DFT results

crystal	space group	functional	result
monoclinic RbGeCl2F	P2_1/m	r2SCAN+rVV10	m_e* along b 1.4 m_0; electron effective mass at 6° from the c axis 6.1 m_0; electron mass in a direction 6° away from the perpendicular to the b–c plane 14 m_0
LaAsO3	P21/m	r²SCAN	electron mass in a direction 23° away from the perpendicular to the b–c plane 1.0 m_0; m_e* along b 1.2 m_0; electron effective mass at 23° from the c axis 2.0 m_0
monoclinic Mg2MnWO6	P2_1/c	r2SCAN+U	effective electron mass at 10° to the [10−1] direction 1.7 m_0; effective electron mass at 27° to the [101] direction 1.9 m_0; m_e* along b 2.6 m_0
tetragonal C8H24Ge4MnN2S10	I-4	r2SCAN+rVV10	m_e* (∥ ab) 5.1 m_0; electron effective mass along c 3.5 m_0